Computed values

FeB-type TiSi, +1.6% (100) biaxial strain, out-of-plane dimension fixed / DFT (PBEsol) / density of states within about 0.2 eV of the Fermi level: 0.312 states/eV per atom / energy relative to the unstrained cell: 8.630 meV/atom / mean in-plane stress, positive in tension: 5.721 GPa
Hf₄PdPt₃Ge₄ (P4̄3m), using the Ti₄PdPt₃Ge₄ cell parameters / PET-MAD-S 1.6 (machine-learned potential) / lowest optical phonon at the zone centre (negative if imaginary): 95.10 cm⁻¹
MnHgCl₂ (C2/m), ε_biax = +2.4% in the (010) plane / SOGGA11-X / net magnetic moment: 0.00 μB/atom
Ti2ZrN3 (I4/mmm) / r2SCAN meta-GGA / elastic constant C33: 530.4 GPa / elastic constant C44: 146.4 GPa / Poisson's ratio (Hill average): 0.236 / longitudinal speed of sound in a polycrystal: 9.129 km/s / transverse speed of sound in a polycrystal: 5.367 km/s / elastic Debye temperature: 808.0 K